DFT results

- tetragonal B2SO6 (space group No. 87): r2SCAN+rVV10 density 2.48 g cm⁻³, cohesive energy 5.59 eV/atom
- Pd3As (space group Pnma): DFT-HSE06 density 10.51 g cm⁻³, energy above the convex hull of competing phases -34 meV/atom; vs experimental value: Pd3As (Fe3P type, I-4): density 10.88 g/cm³
- Co2TcO4(OH)3 (space group P-3): r2SCAN+U+rVV10 density 3.52 g cm⁻³, energy above the convex hull of competing phases 19 meV/atom
- HfV2N3 (space group Immm), no spin: DFT-r2SCAN density 9.10 g cm⁻³, cohesive energy 6.37 eV/atom, N(EF) 0.58 per eV per atom
- RbZr4N5 (space group R-3m): DFT-r2SCAN density 6.31 g cm⁻³, energy above the convex hull of competing phases 12 meV/atom, cohesive energy 6.41 eV/atom, N(EF) 0.17 per eV per atom
- Sr4CuAsS3 (space group P63/mmc): DFT-r2SCAN density 4.18 g cm⁻³, cohesive energy 4.49 eV/atom
- orthorhombic Cu3Ga (space group No. 59): DFT-r2SCAN density 8.91 g cm⁻³, energy above the convex hull of competing phases -3 meV/atom, cohesive energy 3.73 eV/atom, N(EF) 0.30 per eV per atom
- orthorhombic CaMgO2 (space group No. 62): DFT-r2SCAN density 3.40 g cm⁻³, energy above the convex hull of competing phases 102 meV/atom, cohesive energy 5.36 eV/atom
- trigonal Zr3Ge2C2 (space group No. 164): DFT-r2SCAN density 6.45 g cm⁻³, cohesive energy 6.47 eV/atom, N(EF) 0.209 per eV per atom
- beta-MgCl2 (space group No. 164): r2SCAN+rVV10 density 2.39 g cm⁻³, energy above the convex hull of competing phases -1445 meV/atom, cohesive energy 3.71 eV/atom; vs experimental value: MgCl2 (R-3m): cohesive energy 1032.4 kJ/mol (enthalpy of atomisation at 298 K); MgCl2 (hexagonal, R-3m): density 2.325 g/cm³ (observed)
- orthorhombic CuMnS2 (space group No. 33): DFT-r2SCAN density 3.99 g cm⁻³, energy above the convex hull of competing phases 25 meV/atom, cohesive energy 3.94 eV/atom, N(EF) 0.40 per eV per atom
- trigonal Al2Th4N3 (space group No. 164): DFT-PBEsol density 9.77 g cm⁻³, energy above the convex hull of competing phases 201 meV/atom, N(EF) 0.48 per eV per atom
- hexagonal CuSiO3 (space group No. 189): r2SCAN+U+rVV10 density 3.65 g cm⁻³, energy above the convex hull of competing phases 65 meV/atom
- tetragonal HfSn2O4 (space group No. 135): DFT-r2SCAN density 6.61 g cm⁻³, energy above the convex hull of competing phases 74 meV/atom, cohesive energy 5.81 eV/atom
- ZrPt5Al (space group P4/mmm): DFT-PBEsol density 16.22 g cm⁻³, energy above the convex hull of competing phases 48 meV/atom, N(EF) 0.30 per eV per atom
- trigonal Ag4F3 (space group No. 164): r2SCAN+rVV10 density 8.26 g cm⁻³, energy above the convex hull of competing phases 6 meV/atom, cohesive energy 3.23 eV/atom, N(EF) 0.08 per eV per atom
- tetragonal Sc8SbO4(AsO4)7 (space group No. 121): DFT-r2SCAN density 4.48 g cm⁻³, energy above the convex hull of competing phases 37 meV/atom, cohesive energy 5.48 eV/atom
- K3BiS3 (space group P213): DFT-r2SCAN density 3.29 g cm⁻³, energy above the convex hull of competing phases -68 meV/atom, cohesive energy 3.10 eV/atom
- orthorhombic KTaN2 (space group No. 61): DFT-r2SCAN density 5.69 g cm⁻³, energy above the convex hull of competing phases -244 meV/atom, cohesive energy 5.71 eV/atom
- Mn5Ir4B24 (space group P2/m): DFT-r2SCAN density 8.10 g cm⁻³, energy above the convex hull of competing phases 60 meV/atom, cohesive energy 6.04 eV/atom, N(EF) 0.17 per eV per atom
- monoclinic SrY11Zn2S10 (space group No. 11): DFT-r2SCAN density 4.71 g cm⁻³, energy above the convex hull of competing phases 30 meV/atom, cohesive energy 5.27 eV/atom, N(EF) 0.29 per eV per atom
- cubic Ag2Ru2O7 (space group No. 227): r2SCAN+U density 6.83 g cm⁻³, energy above the convex hull of competing phases 28 meV/atom, N(EF) 0.17 per eV per atom
- monoclinic Nd4Ti26N39 (space group No. 12): DFT-r2SCAN density 4.68 g cm⁻³, energy above the convex hull of competing phases 63 meV/atom, N(EF) 0.15 per eV per atom
- A15 Mo3Ga: DFT-r2SCAN density 9.86 g cm⁻³, energy above the convex hull of competing phases -118 meV/atom, cohesive energy 5.12 eV/atom, N(EF) 0.44 per eV per atom
- orthorhombic WZnB (space group No. 63): DFT-r2SCAN density 12.35 g cm⁻³, energy above the convex hull of competing phases 150 meV/atom, cohesive energy 5.31 eV/atom, N(EF) 0.31 per eV per atom
- trigonal NaScMgB3 (space group No. 164): r2SCAN+rVV10 density 2.48 g cm⁻³, cohesive energy 4.81 eV/atom, N(EF) 0.237 per eV per atom
- tetragonal MnSi2 (space group No. 123): DFT-r2SCAN density 4.81 g cm⁻³, energy above the convex hull of competing phases 44 meV/atom, cohesive energy 4.38 eV/atom, N(EF) 0.35 per eV per atom; vs experimental value: MnSi2 (tetragonal): density 5.24 g/cm³
- cubic Na2TlSb (space group No. 225): r2SCAN+rVV10 density 5.91 g cm⁻³, energy above the convex hull of competing phases 8 meV/atom, cohesive energy 2.26 eV/atom
- purple plague (AuAl2) (space group Fm-3m): DFT-PBEsol density 7.70 g cm⁻³, energy above the convex hull of competing phases -151 meV/atom, N(EF) 0.30 per eV per atom; vs experimental value: density 7.5 g/cm³ (C1)
- hexagonal LaNbNi2Si2 (space group No. 187): DFT-r2SCAN density 6.63 g cm⁻³, energy above the convex hull of competing phases 30 meV/atom, cohesive energy 5.56 eV/atom, N(EF) 0.42 per eV per atom
- tetragonal RaAcS2 (space group No. 141): DFT-r2SCAN density 6.77 g cm⁻³, energy above the convex hull of competing phases 63 meV/atom, cohesive energy 4.94 eV/atom, N(EF) 0.39 per eV per atom
- triclinic NaV2Mo2O8(AsO4) (space group No. 2): r2SCAN+rVV10 density 3.69 g cm⁻³, energy above the convex hull of competing phases 60 meV/atom, cohesive energy 5.51 eV/atom